* Mg on Ga's site with added H near the interface of Si3N4 on the polar faces of GaN, 3.2 Å into the GaN from interface 1, the Ga face, (0001), of GaN against Si3N4: DFT (r2SCAN) (remark: one site in one model; its depth differs with its charge; this method missed its lab check) r(N-H) at charge 0 1.024 Å, harmonic N-H stretch wavenumber, charge state 0 3376 cm⁻¹, fundamental N-H stretch frequency (anharmonic), charge state 0 3217 cm⁻¹, harmonic vibrational frequency of the N-D stretch, charge 0 2467 cm⁻¹, anharmonic N-D LVM wavenumber, q = 0 2382 cm⁻¹